Compound; Symmetry; Functional; Remark; Onset of direct absorption at 1 per μm [eV]; Computed onset above band gap [eV]; Onset of direct absorption at 10 per μm [eV]; Direct absorption at 589 nm [per μm]; Efficiency of an ideal solar cell 0.5 μm thick by direct absorption [%]
CsH4F5; I41/a, #88; r2SCAN shifted to the HSE06 gap; -; 9.79; 0.23; 10.48; 0.00; 0.0
NpCaNaBr6; P-31c, #163; r2SCAN+rVV10 shifted to the HSE06 gap; -; 4.69; 0.98; 4.88; 0.00; 0.1
β-lithium boronitride; -; r2SCAN shifted to the HSE06 gap; -; 5.10; 0.39; 5.46; 0.00; 0.0
CuPr4O7; C2/m, #12; r2SCAN shifted to the HSE06 gap; 4f levels left out; 3.40; 0.08; 3.40; 0.00; 1.7
C14H14N2O4S; P-1, #2; r2SCAN+rVV10 shifted to the HSE06 gap; -; 2.83; 0.05; 2.89; 0.00; 6.0
Tb2TiO5; Pnma; r2SCAN shifted to the HSE06 gap; 4f levels left out; 5.32; 0.11; 5.53; 0.00; 0.0
C9H6FNO2; P21/c, #14; r2SCAN+rVV10 shifted to the HSE06 gap; -; 4.08; 0.10; 4.29; 0.00; 0.0
WK2OCl5; I4mm, #107; r2SCAN+U+rVV10 shifted to the HSE06 gap; -; 3.12; 0.39; 3.17; 0.00; 3.1
caesium hexafluoroarsenate (CsAsF6); R-3, #148; r2SCAN shifted to the HSE06 gap; -; 8.87; 0.51; 9.15; 0.00; 0.0
C5H13ClN2O; P21, #4; r2SCAN+rVV10 shifted to the HSE06 gap; -; 6.83; 0.07; 7.16; 0.00; 0.0
Rb2SnI6O18; R-3, #148; r2SCAN shifted to the HSE06 gap; -; 4.77; 0.18; 4.87; 0.00; 0.0
BaGeMoO6; P312, #149; r2SCAN shifted to the HSE06 gap; -; 3.71; 0.66; 4.12; 0.00; 0.7
CsC2O2; C2/m; r2SCAN shifted to the HSE06 gap; -; 4.76; 0.55; 4.82; 0.00; 0.0
InK3Rb2Br6; C2/m, #12; r2SCAN+rVV10 shifted to the HSE06 gap; -; 4.11; 0.04; 4.46; 0.00; 0.0
C6H9FO4; P212121, #19; r2SCAN+rVV10 shifted to the HSE06 gap; -; 6.09; 0.11; 6.82; 0.00; 0.0
O2BiF6; P-1, #2; r2SCAN+rVV10 shifted to the HSE06 gap; -; 2.96; 0.00; 3.45; 0.00; 3.4
C19H11Br2NO; P-1; r2SCAN+rVV10 shifted to the HSE06 gap; -; 3.54; 0.08; 3.72; 0.00; 1.1
RaCeO3; Imma; r2SCAN shifted to the HSE06 gap + spin-orbit coupling; -; 4.27; 0.45; 4.56; 0.00; 0.0
C7H6ClNS; P-1, #2; r2SCAN+rVV10 shifted to the HSE06 gap; -; 3.20; 0.04; 3.28; 0.00; 2.8
stibiotantalite (TaSbO4); -; r2SCAN shifted to the HSE06 gap; -; 4.26; 0.05; 4.56; 0.00; 0.0
K3Mo4O13F·3H2O; P-1, #2; r2SCAN shifted to the HSE06 gap; -; 4.76; 0.01; 4.79; 0.00; 0.0
CaSb2O4; P42/mbc, #135; r2SCAN shifted to the HSE06 gap; -; 4.08; 0.48; 4.43; 0.00; 0.0
Bi3TiTaO9; P21; r2SCAN shifted to the HSE06 gap; -; 4.30; 0.22; 4.92; 0.00; 0.0
discandium trisulfide (Sc2S3); R-3c, #167; r2SCAN shifted to the HSE06 gap; -; 2.85; 0.26; 3.10; 0.00; 5.8
VGd3O7; C2221, #20; r2SCAN shifted to the HSE06 gap; -; 3.07; 0.19; 3.35; 0.00; 3.9
CdRb2P2O6; R-3m, #166; r2SCAN shifted to the HSE06 gap; -; 5.25; 0.23; 6.04; 0.00; 0.0
β-chromium(III) oxyhydroxide; Pmn21, #31; r2SCAN+U shifted to the HSE06 gap; -; 4.59; 0.24; 4.87; 0.00; 0.0
C18H34N4O10U; P-1, #2; r2SCAN+rVV10 shifted to the HSE06 gap; -; 3.66; 0.01; 3.76; 0.00; 0.7
ZnGa2Se2S2; P1; r2SCAN shifted to the HSE06 gap; -; 2.98; 0.09; 3.78; 0.00; 4.9
C5H5Ag2Cl2NS; P21/c, #14; r2SCAN+rVV10 shifted to the HSE06 gap; -; 2.78; 0.02; 2.78; 0.00; 7.4
K2SiH5F; I4mm, #107; r2SCAN shifted to the HSE06 gap; -; 5.07; 1.14; 5.66; 0.00; 0.0
CuLiNa2O2; P42/mnm, #136; r2SCAN shifted to the HSE06 gap; -; 4.18; 0.47; 4.93; 0.00; 0.0